DFT results

pristine (100) face of TiN, ordered monolayer of the sulfonic acid C8H18O3S (R-SO3H → RSO3* + ½ H2, R = octyl), 4.48 molecules per nm², 2 per cell by rev-vdW-DF2 (remark: this kind of calculation missed its lab check) -> monolayer height, measured from the uncoated surface's highest atom to the molecules' highest atom with H omitted 11.0 Å
unmodified cobalt (0001), ordered monolayer of the thiol C12H26S (R-SH → RS* + ½ H2, R = dodecyl), 4.76 molecules per nm², 1 per cell by rev-vdW-DF2 (remark: this kind of calculation missed its lab check) -> monolayer height, measured from the uncoated surface's highest atom to the molecules' highest atom with H omitted 14.2 Å
uncoated rutile-phase TiO2(110), ordered monolayer of the carboxylic acid C13H23F3O2 (R-COOH → RCOO* + H*, R = 12,12,12-trifluorododecyl, H* on a surface anion), 2.61 molecules per nm², 1 per cell by rev-vdW-DF2 (remark: this kind of calculation missed its lab check; sensitive to the slab's thickness) -> monolayer height, measured from the uncoated surface's highest atom to the molecules' highest atom with H omitted 10.4 Å
adsorbate-free θ-phase TaN(0001) with Ta as the top layer, ordered monolayer of the thiol C10H5F17S (R-SH → RS* + ½ H2, R = 1H,1H,2H,2H-perfluorodecyl), 2.69 molecules per nm², 1 per cell by rev-vdW-DF2 (remark: this kind of calculation missed its lab check) -> monolayer height, measured from the uncoated surface's highest atom to the molecules' highest atom with H omitted 11.0 Å
uncoated rutile-phase SnO2(110), ordered monolayer of the alcohol C10H5F17O (R-OH → RO* + H*, R = 1H,1H,2H,2H-perfluorodecyl, H* on a surface anion), 3.11 molecules per nm², 2 per cell by rev-vdW-DF2 (remark: this kind of calculation missed its lab check; sensitive to the slab's thickness) -> monolayer height, measured from the uncoated surface's highest atom to the molecules' highest atom with H omitted 11.4 Å
unmodified ZrO2(001) in the monoclinic phase, ordered monolayer of the alcohol C12H26O (R-OH → RO* + H*, R = dodecyl, H* on a surface anion), 2.48 molecules per nm², 2 per cell by rev-vdW-DF2 (remark: this kind of calculation missed its lab check; includes a rearrangement of the surface) -> monolayer height, measured from the uncoated surface's highest atom to the molecules' highest atom with H omitted 7.8 Å
bare NiAl(110), ordered monolayer of the amine C6H7N (R-NH2 → RNH2*, R = phenyl), 3.46 molecules per nm², 2 per cell by rev-vdW-DF2 (remark: this kind of calculation missed its lab check) -> monolayer height, measured from the uncoated surface's highest atom to the molecules' highest atom with H omitted 5.3 Å
bare Au(111), ordered monolayer of the phosphonic acid C11H23O3P (R-PO(OH)2 → RPO3H* + ½ H2, R = undec-10-enyl), 3.43 molecules per nm², 1 per cell by rev-vdW-DF2 (remark: this kind of calculation missed its lab check; without the herringbone reconstruction) -> monolayer height, measured from the uncoated surface's highest atom to the molecules' highest atom with H omitted 11.7 Å